DFT (r2SCAN) predicts that the Sn_{Zn} defect in zinc blende ZnS (#216) (q = 0) has a Bader charge of S (mean over 4 atoms 2.7 Å from the defect's centre) of -0.96 e, a Bader charge of Zn (mean over 3 atoms 3.6 Å from the defect's centre) of 0.94 e, a Bader charge of Zn (mean over 6 atoms 4.0 Å from the defect's centre) of 0.94 e, a Bader charge of Zn (mean over 3 atoms 4.1 Å from the defect's centre) of 0.94 e and a Bader charge of S (mean over 3 atoms 4.1 Å from the defect's centre) of -0.94 e.